Task: estimate the HSE06 hybrid DFT result for Ru on S's site in free-standing monolayer 2H-WS2 (remark: a hybrid suits the metal reservoir poorly; not checked against measurements).
Answer: formation energy when neutral (from hcp Ru and α-S) 4.33 eV

Q: What does r2SCAN+rVV10 give for Nb on Mo's site in free-standing monolayer 2H-MoS2 (remark: a lower bound, as the guest's own compounds aren't counted; not checked against measurements)?
A: The neutral defect formation energy (Mo-rich, Nb from bcc Nb) is -0.38 eV and the neutral defect formation energy (S-rich, Nb from bcc Nb) is -3.16 eV.